DFT results

Formula & Symmetry & Case & Theory & Result \\
\hline
ATS-type SiO₂ molecular sieve at 1 bar and 380 K & - & Cl₂ diluted to 5% in N₂, regeneration pressure 0.02 bar & VASP (rev-vdW-DF2) & adsorption working capacity 0.0624 mmol/g \\
cubic Fe₂TaSi & Fm-3m, No. 225 & - & r²SCAN & total magnetic moment per atom 0.00 Bohr magnetons per atom \\
CuKrI & P4/nmm & - & r²SCAN+D4 & total magnetic moment per atom 0.00 Bohr magnetons per atom \\
orthorhombic SnTe & Pnma, No. 62 & - & r²SCAN+rVV10 & total magnetic moment per atom 0.00 Bohr magnetons per atom \\
tetragonal Li₂BaSiTe₄ & I-42m, No. 121 & - & HSE & computed minimum direct band gap 1.42 eV \\
orthorhombic BaCu₃Se₃ & Cmcm, No. 63 & - & r²SCAN & ΔHf -0.78 eV/atom \\
orthorhombic BaSr₃CaPt₅ (010) & Cmcm, No. 63 & - & r²SCAN+rVV10 & surface energy σ 0.43 J/m^2 \\
cubic Ni₉S₈ & Fm-3m, No. 225 & - & r²SCAN+rVV10 & total magnetic moment per atom 0.28 Bohr magnetons per atom \\